| Crystal | Space group | System | Functional | Remark | Result |
|---|---|---|---|---|---|
| triclinic InAl2AsSb2 | P1 | neutral Sb-site vacancy (next to 1 Al and 3 In), supercell size: 48 atoms, reference: pure elements | LDA | doubtful: it includes the strain energy of another functional's geometry | defect formation energy 2.04 eV |
| kagome-staircase Ni3V2O8 | - | substitutional Ga impurity at the vanadium site, site fraction 1/4 | r2SCAN | - | lattice parameter a 5.778 Å; b lattice parameter 11.31 Å; length of lattice vector c 8.227 Å; mean distance between the dopant and its 4 nearest neighbours 1.874 Å; volumetric strain based on volume per atom -1.865 % |
| tetragonal molybdenum aluminum sulfide (Mo4AlS8) | I-4m2 | - | r²SCAN+D3(BJ) | - | calculated electronic band gap 0.00 eV |
| cubic V-W compound VW | Pm-3m | substitutional Zr impurity at the vanadium site, site fraction 1/16 | HSE06 | - | substitution energy E_sub 1.85 eV |